Calculations on the (11-20) surface of Nb4AlSiC2 (P-6m2) (6.3 Å film) with GGA-PBEsol yield a surface formation energy of 2.78 J m⁻². Calculations on In5Al intermetallic (No. 69) with HSEsol yield a density of states within about 0.4 eV of the Fermi energy of 0.381 states/eV per atom. With r²SCAN, we obtain for MnRh5Cu2 intermetallic (No. 139) a density of states within about 0.4 eV of the Fermi energy of 1.085 states/eV per atom, a spin polarization around the Fermi energy of 29.37 % and a largest single-site spin moment (m_max) of 3.713 μB. With r²SCAN, we obtain for the titanium palladium sulfide Ti4PdS8 (No. 12) a density of states within about 0.4 eV of the Fermi energy of 0.334 states/eV per atom.